Calculated properties

| crystal | symmetry | system | functional | remark | result |
|---|---|---|---|---|---|
| AlGa₂Er₆ | Pnma, no. 62 | - | r2SCAN+rVV10 | 4f moments left out | net magnetic moment 0.00 μB/atom |
| Mo₄Nb₅Ta₂ | C2/m, no. 12 | - | r2SCAN | - | shear modulus 59 GPa; Young's modulus 162 GPa |
| SnRh₂Sb | Pmc2₁, no. 26 | - | r2SCAN | - | volume 18.6 Å³/atom |
| CuBa₂O₃ | Immm, no. 71 | - | r2SCAN+rVV10 | - | density 6.36 g/cm³; energy above competing phases -35 meV/atom; cohesive energy 5.09 eV/atom |
| MgTi2O4 | R3m | - | r2SCAN, with independent particles | - | film's extinction coefficient k at 193 nm 0.47; film's refractive index n at 193 nm 2.58; thickness for an optical density of 3 at 193 nm 216 nm |
| ScVO3 | Pnma | - | Boltzmann equation in the hybrid HSE06 | without scattering by spins | ratio of the best direction's lattice thermal conductivity to the worst's at 300 K by the Boltzmann equation in HSE06 1.30; lattice thermal conductivity in its worst direction at 300 K by the Boltzmann equation in HSE06 4.12 W/(m K); mean lattice thermal conductivity at 300 K by the Boltzmann equation in HSE06 4.59 W/(m K); mean lattice thermal conductivity in HSE06 at 300 K in grains of 50 nm 3.4 W/(m K) |
| Cu2CdSiSeS3 | Pmn21 | (010) surface | r2SCAN | - | ionization energy 5.22 eV |
| ZnAg₂GeTe₄ | I4̄, no. 82 | - | AMSET without the carriers' screening of phonons (r2SCAN's bands fitted to HSE06's, with spin-orbit coupling) | - | Seebeck coefficient with 10¹⁹ holes per cm³ at 600 K by AMSET 327 μV/K; rate at which polar phonons scatter holes in the pure crystal at 600 K 36.5 per ps; share of polar phonons in the pure crystal's scattering of holes at 600 K 87 %; conductivity with 10¹⁹ holes per cm³ at 600 K by AMSET 110 S/cm |